formula & symmetry & case & functional & result \\
\hline
ordered WAl$_{0.5}$In$_{0.5}$O$_{4}$ & Cm & - & PBEsol & E$_{f}$ -2.2 eV atom⁻¹ \\
BiSbSSe$_{2}$ & Cm & - & LDA & electron effective mass 0.23 m_e \\
Zr3Mn2Zn & P4/mmm & - & PBEsol & length of lattice vector a 3.182 Å; unit-cell parameter c 9.708 Å; density ρ 7.586 g/cm^3; avg. NN distance r$_{NN}$ 2.729 Å; minimum interatomic distance 2.685 Å \\
Ta$_{4}$N$_{5}$ & I4/m & calcium substituting for tantalum, Ca doping level: 25% & mBEEF & mean density of states in a window of roughly ±0.4 eV centred on E$_{F}$ 0.219 states/eV per atom \\